formula & space group & system & functional & avg. transverse strain εT [%] \\
\hline
La4MgOS6 & P63mc & +1% uniaxial strain along [0001] & DFT-PBE & -0.249 \\
Mg3CdZn2O6 & P3m1 & -0.5% uniaxial strain along [11-20] & DFT-PBE & 0.169 \\
Mg2Cu & P6222 & -2% uniaxial strain along [1-100] & DFT-r2SCAN & 0.611 \\
MgGeN₂ & R3̄m, No. 166 & -1.6% [0001] uniaxial strain & DFT-PBE & 0.159 \\